First-principles data

amorphous InGaZnO<sub>4</sub> quenched at 270 K/ps, H atom (neighbours Ga at 1.66 Å (which has 2 O), In at 2.06 Å (4 O); nearest O at 2.54 and 2.75 Å) at an O vacancy holding one H (charge 0; as H on metal; the missing O was bonded to 1 In, 1 Ga and 1 Zn; nearest metals Ga at 1.3 Å, Zn at 2.2 Å, In at 2.3 Å, In at 3.1 Å and Ga at 3.5 Å)
functional: HSE06 on r2SCAN geometries
remark: not checked against measurements; a learned potential made the glass; it may ionize in a larger cell; this form is never the stable one in HSE06
isotropic ¹H hyperfine coupling: 205 MHz
principal ¹H hyperfine value (smallest in size): 201 MHz
principal ¹H hyperfine value (middle in size): 204 MHz
principal ¹H hyperfine value (largest in size): 211 MHz

amorphous In-Zn oxide (In:Zn = 1:2), H that isn't a hydroxyl's at an O vacancy holding one H (charge 0; with one electron trapped on metals)
functional: LAK on r2SCAN geometries
remark: not checked against measurements; a learned potential made the glass; such forms are almost never the stable ones; most sites may ionize in a larger cell
isotropic ¹H hyperfine coupling (mean over 9 sites): 29 MHz
isotropic ¹H hyperfine coupling (lowest of 9 sites): 9.0 MHz
isotropic ¹H hyperfine coupling (highest of 9 sites): 112 MHz
scatter (1σ) of the isotropic ¹H hyperfine coupling (over 9 sites): 33 MHz

amorphous InGaO_x (In/Ga = 1/5), H atom (neighbours Ga at 1.58 Å (which has 4 O); nearest O at 2.60 and 2.62 Å) at an O vacancy with one H 2.1 Å away (charge 0; as H on metal; the missing O was bonded to 3 Ga; the metals nearest to the vacant site are Ga at 1.7 Å, Ga at 2.2 Å, Ga at 2.4 Å, Ga at 3.2 Å and Ga at 3.4 Å)
functional: r2SCAN
remark: not checked against measurements; a learned potential made the glass; this form is never the stable one in HSE06
isotropic ¹H hyperfine coupling: 39.1 MHz
principal ¹H hyperfine value (smallest in size): 36.2 MHz
principal ¹H hyperfine value (middle in size): 37.1 MHz
principal ¹H hyperfine value (largest in size): 44.1 MHz